Formula  Space group  Case  Theory  Remark  Result
In4AlAs4Sb  I-4m2  Ga-on-Al substitution, sublattice concentration 1/5  SevenNet-l3i5 (machine-learned potential)  -  energy of substitution 0.30 eV
Sr2Bi3  Pnna  neutral O interstitial, 40-atom simulation cell  PBEsol  -  average DOS within approximately ±0.4 eV of the Fermi level 0.351 states/eV per atom
MgAl2Se4  I-4  neutral Se monovacancy, 56-atom simulation cell  HSE06  -  calculated maximum gap around the Fermi energy 3.226 eV; calculated HOMO-LUMO energy gap ΔE_HL 3.226 eV
hexagonal K3Bi (0001) surface  P6_3/mmc  21.7 Å thick  PBEsol  -  electron affinity χ 2.21 eV
TaVSi  P-62m  neutral vanadium-on-Ta antisite, 27-atom supercell, elemental reference states  optB88-vdW  doubtful: it includes the strain energy of another functional's geometry  E_form 0.45 eV
Ba3Sr2Ca  Cmmm  neutral Sr self-interstitial, 24-atom supercell, elemental reference states  HSE06  doubtful: it includes the strain energy of another functional's geometry  E_form 1.22 eV
Sc4RhInGa2 (10-10) surface  R-3m  4.1 Å thick  HSE06  -  work function φ 3.46 eV
Lu2BiO2  I4/mmm  -  HSE06  -  average DOS within approximately ±0.2 eV of the Fermi level 0.096 states/eV per atom
Nb3W2Mo4 (10-10) surface  P-3m1  15.5 Å thick  r²SCAN+SOC  -  average DOS within approximately ±0.2 eV of the Fermi level 0.641 states/eV per atom
Y3ZnN  Pnma  -  HISS  doubtful: the average over energy may be far from the value at the Fermi level itself, and can even change the other way  average DOS within approximately ±0.4 eV of the Fermi level 0.160 states/eV per atom
PdAu2Zn5  C2/m  Pt-on-Pd substitution, sublattice concentration 1/4  HSE06  -  average DOS within approximately ±0.4 eV of the Fermi level 0.198 states/eV per atom
Hf4Fe  I4/m  (100) surface, 11.5 Å film  MGGAC  -  magnetic moment per atom 0.11 μB/atom